crystal & space group & system & theory & remark & result \\
\hline
L12 Pd₃Sn & Pm3̄m, cubic & substitutional arsenic on the tin site, 1 in every 8 substituted & r2SCAN+rVV10 & doubtful & substitution energy 1.38 eV \\
monoclinic Ca₂Cu₃Ga₂ & C2/m, monoclinic & substitutional lithium on the gallium site, 1 in every 8 substituted & optB88-vdW & doubtful: it includes the strain energy of another functional's geometry & substitution energy 0.81 eV \\
HfNiZn11 & P-1 & - & HSE06 & - & density of states within about 0.4 eV of the Fermi level 0.240 states/eV per atom \\
NiAg3Cu2Al8 & Pm & - & EAM (force field) & doubtful: it relaxed to a cell whose proportions differ from the given one's by over 8% & volume 15.7 Å³ per atom \\
WPd₃ & - & thin (100)-oriented layer, thickness ≈ 9 Å, indexed as {0001} in the underlying hexagonal cell, Au substituted for the outermost Pd & LDA & - & density of states within about 0.2 eV of the Fermi level 0.783 states/eV per atom \\
rhombohedral Cs₄ZnAs₂ & R3̄m, rhombohedral & (112̄0) surface, film thickness 15.4 Å & PET-OMat-S (machine-learned potential) & - & surface energy 0.17 J/m² \\
orthorhombic Sr₂CdAs₂ & Cmc2₁, orthorhombic & (100) surface, film thickness 6.6 Å & LDA & - & ionization potential 3.71 eV \\
tetragonal Sc₂Ti₂Ge₂N & I4/mmm, tetragonal & (100) surface, film thickness 4.0 Å & PBEsol & - & density of states within about 0.2 eV of the Fermi level 0.980 states/eV per atom \\